{"formula": "Ti in Al at 600 K", "xc": "r2SCAN", "volume change per solute atom [Å3]": 0.867}